Computed values

DFT-PBEsol gives Cu₂GaAlO₄ (space group P2/m) a static ε_r of 10.0. DFT-PBE gives KBBF (KBe₂BO₃F₂) (-1.5% biaxial strain parallel to (0001)) a static ε_r of 5.4.